bare tetragonal SrTiO3(001), SrO-ended, ordered monolayer of the sulfonic acid C6H6O3S (R-SO3H → RSO3* + H*, R = phenyl, H* on a surface anion), surface density 4.95 molecules per nm², 3 in each cell by rev-vdW-DF2 (remark: includes a rearrangement of the surface) → avg. no. of bonds to substrate 3.33 per molecule, average length of the bonds between the molecule's oxygen and surface strontium 2.59 Å
clean NiAl(110), ordered monolayer of the carboxylic acid C3H6O2 (R-COOH → RCOO* + ½ H2, R = ethyl), surface density 4.33 molecules per nm², 1 in each cell by rev-vdW-DF2 → avg. no. of bonds to substrate 2 per molecule, average length of the bonds between the molecule's oxygen and surface aluminum 1.90 Å